r²SCAN+rVV10 predicts that a substrate-free ZrO2 film 6 cation layers thick, cut parallel to the (010) plane of the non-polar Pbcn crystal (hkl in the 5.0 × 5.6 × 5.2 Å cell setting, 2 H2O/26 Å² adsorbed on each face) (remark: not checked against measurements; the Pbcn crystal isn't quite a minimum; it may have no barrier to the lower form; sensitive to the arrangement of H; only metastable; the k-mesh can miss a band edge) has an ionization energy averaged over both surfaces of 6.30 eV, an average electron affinity (EA) of the top and bottom surfaces of 1.40 eV and a theoretical band-gap energy (counting any surface states) of 4.91 eV.
r²SCAN with half a core hole predicts that an O atom (neighbours Ga at 1.87 Å (which has 4 O), Zn at 1.90 Å (3 O), Zn at 2.00 Å (4 O), Zn at 2.38 Å (4 O)) in amorphous In-Ga-Zn oxide (In:Ga:Zn = 1:1:2) (defect-free, quenched sample 5, 1 eV broadening, energy scale calibrated to ZnO's measured peak) (remark: such values missed their lab check; a learned potential made the glass) has an O K-edge absorption threshold (taken at a cross-section of 0.25 Mb) of 532.76 eV, a centroid energy of the O K-edge absorption spectrum between 528 and 548 eV of 538.77 eV, an O K-edge XAS peak position (1st of 2 peaks) of 536.7 eV and an O K-edge XAS peak position (peak 2 of 2) of 545.8 eV.